DFT results

Compound	Symmetry	Method	Result
ErBi2O4Cl	P4/mmm	r2SCAN	density 8.61 g/cm³; energy above competing phases -73 meV/atom
CaNi2Si	P63/mmc	r2SCAN	density 4.61 g/cm³; energy above competing phases -29 meV/atom; cohesive energy 4.56 eV/atom; states at Fermi level 0.54 per eV per atom
Ni3Ga4Al3	Im-3m	r2SCAN	density 6.21 g/cm³; energy above competing phases 60 meV/atom; cohesive energy 3.98 eV/atom; states at Fermi level 0.25 per eV per atom
Li4GeO4 (lithium orthogermanate)	Cmcm	r2SCAN	density 3.19 g/cm³; energy above competing phases -32 meV/atom; cohesive energy 4.54 eV/atom
Sr4Sn4O11	P1	r2SCAN	density 6.17 g/cm³; energy above competing phases 75 meV/atom; cohesive energy 5.05 eV/atom
Sc3Ni4Si4	Immm	r2SCAN	density 5.16 g/cm³; energy above competing phases -1 meV/atom; cohesive energy 5.35 eV/atom; states at Fermi level 0.43 per eV per atom
InGaTe	P3m1	rev-vdW-DF2	density 6.07 g/cm³; energy above competing phases 38 meV/atom; states at Fermi level 0.24 per eV per atom
HfZr2Fe9	P3m1	r2SCAN	density 8.43 g/cm³; energy above competing phases 18 meV/atom; cohesive energy 5.13 eV/atom; states at Fermi level 0.43 per eV per atom
LiMg3Zn	R3m	r2SCAN	density 2.55 g/cm³; energy above competing phases 33 meV/atom; cohesive energy 1.72 eV/atom; states at Fermi level 0.23 per eV per atom
Sr24Ca7MgO32	R3m	PBE0	density 4.63 g/cm³; energy above competing phases 53 meV/atom
CeAu4Zn2	I4/mmm	r2SCAN	density 13.41 g/cm³; energy above competing phases -15 meV/atom; cohesive energy 3.49 eV/atom; states at Fermi level 0.46 per eV per atom
ilmenite-type zinc metastannate	R-3	r2SCAN	density 6.76 g/cm³; energy above competing phases 55 meV/atom; cohesive energy 4.37 eV/atom